First-principles data

PW91 run on (100) monoclinic Zr4TiC5 surface [C2/m], 9.5 Å thick finished: density of states within about 0.2 eV of the Fermi level = 0.470 states/eV per atom
DFT-LDA run on triclinic HfGeSi2N4O2 [P1] (remark: doubtful) finished: electron effective mass = 0.87 electron masses
HSE06@PBE run on InSb3S3Te3, isolated sheet (remark: doubtful) finished: electron affinity = 4.7 eV
DFT-LDA run on Ag2CO3 [P21/m], (001) surface, 14.8 Å film (remark: doubtful: it includes the strain energy of another functional's geometry) finished: surface energy = 0.7 J/m²
PW91 run on Y2Hf2ZrTi3 [Fmm2] finished: density of states within about 0.4 eV of the Fermi level = 1.307 states/eV per atom
PBE+D3(BJ) run on alpha-cristobalite SiO2 [P41212] finished: calculated widest gap near the Fermi level = 5.620 eV, calculated gap between filled and empty levels = 5.620 eV; vs expt.: SiO2 (phase not stated): band gap 9.0 eV (300 K)
r²SCAN+D3(BJ) run on monoclinic ThSe2S [Pm] finished: density = 6.241 g/cm³, mean distance to the nearest neighbour = 2.604 Å, lattice constant a = 5.628 Å, lattice constant b = 4.203 Å, lattice constant c = 9.571 Å, β of the conventional cell = 97.31 °
GGA-PBEsol run on (11-20) trigonal Ge2SbAuTe5 surface [P3m1], 6.4 Å thick finished: mean distance to the nearest neighbour = 2.716 Å, distance between the film's outermost nuclei = 4.325 Å, shortest distance between two atoms = 2.603 Å
GGA-PBEsol run on (100) orthorhombic GeZrO4 surface [Cmmm], 13.2 Å thick finished: electron affinity = 6.7 eV
GGA-PBE run on trigonal AlIn5N6 [P31m] finished: bulk modulus = 132 GPa
GGA-PBEsol run on (11-20) hexagonal Fe2AsI surface [P-6m2], 7.5 Å thick finished: mean distance to the nearest neighbour = 2.407 Å, distance between the film's outermost nuclei = 6.711 Å, shortest distance between two atoms = 2.287 Å
GGA-PBEsol run on CsCd4P3 [R-3m], (11-20) surface, 4.3 Å film finished: calculated band gap = 1.1 eV
GGA-PBEsol run on monoclinic Rb2GeSe3 [C2/m], point defect I_Se (site 1 of 3), dopant: I, 5.56% (remark: doubtful) finished: calculated widest gap near the Fermi level = 0.834 eV
GGA-PBEsol run on (010) orthorhombic Ti2HfCN2 surface [Imm2], 6.5 Å thick finished: density of states within about 0.2 eV of the Fermi level = 0.306 states/eV per atom
r²SCAN run on (100) tetragonal LaIrGe3 surface [I4mm], 6.6 Å thick (remark: doubtful) finished: density of states within about 0.2 eV of the Fermi level = 0.310 states/eV per atom
GGA-PBEsol run on (11-20) wurtzite ZnS surface [P63mc], 9.5 Å thick finished: ionization energy = 6.1 eV; vs expt.: ZnS (phase not stated): ionisation energy 7.6 eV